Simulation summary

Crystal & System & Theory & Remark & Formation energy relative to Rh(s), CH4(g), H2O(g) and H2(g) [eV] \\
\hline
RhO(acac)/Rh(100) adsorption system & acac: acetylacetonate & RPBE//rev-vdW-DF2 & the same calculation in rev-vdW-DF2 missed its lab check & 7.50 \\